Calculated properties

Calculations on the Nb2SC (010) surface in #44 (6.4 Å film) with PET-MAD-S 1.6 (machine-learned potential) yield a surface energy γ of 2.00 J m-2.